Simulation summary

CdCl2(0001) (R-3m)/TeO3(10-11) (R-3c) stack by r2SCAN+rVV10 => work of separation 0.176 J/m2, shortest nearest-neighbour distance across the interface 1.67 Å, interface dipole (ID) -1.17 eV
PdCoO2(01-15) (R-3m)/CuAl2(110) (I4/mcm) stack by r2SCAN+rVV10 => work of separation 3.50 J/m2, shortest nearest-neighbour distance across the interface 1.86 Å, CPD -0.180 eV
I4/mmm K2MgH4(001) on Pnma CaSnO3(010) by r2SCAN+rVV10 => work of separation 1.73 J/m2, shortest nearest-neighbour distance across the interface 2.00 Å, interface dipole (ID) -3.24 eV
TiO2(101) (P42/mnm)/ZnF2(101) (P42/mnm) stack, lattice match 2 by r2SCAN+rVV10 => work of separation 2.18 J/m2, shortest nearest-neighbour distance across the interface 2.01 Å, interface dipole (ID) -0.833 eV